Formula; Space group; Case; Theory; Remark; Result
Hg₂MnCl₆; C2/m; -; r2SCAN+SOC; -; "magnetic anisotropy constant K 0.013 MJ/m³; MAE 0.017 meV per magnetic atom"
MnAuInTe₃; Cmcm; 197Au Mössbauer spectrum; r2SCAN+rVV10; -; "Au quadrupole splitting -2.76 mm/s; principal EFG component V_zz at the Au site -25.9 ×10²¹ V/m²; gold electric field gradient (EFG) asymmetry parameter 0.16"
MgIn₅; P4/mmm; -; r2SCAN; -; energy above the hull (EAH) 27 meV atom⁻¹
Ca3Ir2B; C2/c; -; r2SCAN; -; luminous transmittance T_lum for a 10 nm thin film 40 %
ε-Ag₂V₄O₁₁; C2/m; vanadium self-interstitial; r2SCAN with HSE06 band edges; further charges may be stable; emission FWHM at 300 K for hole capture in charge state +4 0.54 eV
PdAu₂Sn₂; C2/c; -; r2SCAN; -; "Au quadrupolar coupling magnitude 133 MHz; highest-frequency Au NQR line 68.1 MHz"
BiCuOTe; P4/nmm; holes; r2SCAN+SOC; The undoped crystal's own electrons and holes change the coefficient by 10 μV/K or more up to 10²⁰ per cm³ at 300 K, up to 10²⁰ at 600 K and up to 10²¹ at 900 K, and the second set's often at heavier doping and lower temperature too. Those values, of which some even have their sign reversed, hang on the overlap, and on giving electrons and holes the same relaxation time. r2SCAN can close a real gap. HSE06 gives these bands a gap of 0.20 eV; thermopower at 900 K for a doping level of 1e+20 cm⁻³ 8 uV/K
CaIr₂P₂; P3₂21; S substituting for P; DD-RSH-CAM; further charges may be stable; "(+1/-1) transition level above the valence band 0.49 eV; (+1/-1) transition level below the conduction band 0.10 eV"